{"compound": "bare Cu(111) versus methylated amorphous SiO2 (a model of SiOCH), with 2.8 Si-CH3 and 1.4 OH per nm²", "system": "initial uptake of bis(ethylcyclopentadienyl)ruthenium after the inhibitor hexafluoroacetylacetone (enol) (100 Pa; a full layer wherever it stays), precursor at 10 Pa", "method": "transition-state theory on optB88-vdW//r²SCAN+rVV10 (no better than guessing on published processes)", "remark": "r2SCAN+rVV10 missed its lab check on sticking probabilities; first steps on ideal surfaces, not a film's selectivity; one patch of a glass that a learned potential made; the limits are for a further step that takes 1 s or no time; the slab may have a lower form; this approach missed its lab check on selectivity; uptake on Cu(111) may be too high; uptake on SiOCH may be too high", "minimum log10 ratio of the uptake rate on Cu(111) to that on SiOCH at 150 °C": 0.8, "minimum log10 ratio of the uptake rate on Cu(111) to that on SiOCH at 250 °C": 9.8, "minimum log10 ratio of the uptake rate on Cu(111) to that on SiOCH at 350 °C": 7.6, "upper end of the range of log10(rate on Cu(111) / rate on SiOCH) for uptake at 150 °C": 4.5, "upper end of the range of log10(rate on Cu(111) / rate on SiOCH) for uptake at 250 °C": 13.2, "upper end of the range of log10(rate on Cu(111) / rate on SiOCH) for uptake at 350 °C": 10.4}
{"compound": "a-Al2O3/a-SiO2 stack", "system": "model's 35 Si atoms bonded to four O in the amorphous SiO2 in a stack", "method": "PBEsol on HSE06 geometries", "remark": "atoms' shifts narrowly missed their lab check; one small model of the interface; the frozen core made Si's shifts 12% too large in test molecules", "mean initial-state Si 2p BE shift vs. the mean line inside the a-SiO2 [eV]": -0.02, "lowest initial-state shift ΔE_B of the Si 2p level relative to its mean in the interior of the amorphous SiO2 [eV]": -0.62, "highest initial-state Si 2p binding energy shift with respect to the average inside the a-SiO2 [eV]": 1.27}
{"compound": "hydroxylated monoclinic HfO2(-111), with 2.3 terminal OH and 2.3 bridging OH per nm²", "system": "Ga atom (bonded to 3 C, and to O of the surface) of intact adsorbed GaEt3, coverage 0.76 per nm²", "method": "PBEsol ΔSCF on r²SCAN+rVV10 geometries", "remark": "its lab check passed, but had no case like this; its calibration, in a metal, may not carry over", "Ga 2p3/2 XPS peak position on a binding-energy scale zeroed at the adsorbate-free surface's vacuum level and calibrated with one measured line [eV]": 1120.84}
{"compound": "α-cristobalite SiO2(101) with 4.9 single silanols per nm²", "system": "reaction O-SiH3* + H2O2 → O-SiH2(OH)* + H2O (oxidant's insertion; following O-H* + SiH3(NiPr2) → O-SiH3* + HNiPr2; the grafted Si is bonded to one O of the surface), 1.63 nm² cell", "method": "r²SCAN+rVV10", "length of the newly formed Si-O bond in the product [Å]": 1.64, "length of the newly formed H-O bond in the product [Å]": 0.97}